Calculated properties

With harmonic transition-state theory on optB88-vdW//rev-vdW-DF2, we obtain for dissociation of adsorbed CH3OH into adsorbed CH3 and OH on Mo(110) with 2.3 ethylcyclopentadienyl (EtCp) per nm² already adsorbed (surface cell area 1.75 nm²) (remark: the same calculation in rev-vdW-DF2 missed its lab check on clean surfaces' barriers) a log10 of the forward rate constant in s⁻¹ at 200 °C of 2.3, a log10 of the forward rate constant in s⁻¹ at 300 °C of 4.1, a log10 of the forward rate constant in s⁻¹ at 400 °C of 5.3, a lg(k_rev/s⁻¹) at 300 °C, site-normalised, unit coverages of -11.3 and a log10 of the unblocked reaction probability per gas-surface encounter at 300 °C (no blocking by the layer) of -7.1.